Calculated properties

Mn1 O2 in Pa-3, cubic by r2SCAN+U → E_f -1.2 eV per atom; vs measured: Mn1 O2 (pyrolusite, P42/mnm): formation enthalpy = -520.9 kJ/mol (298 K)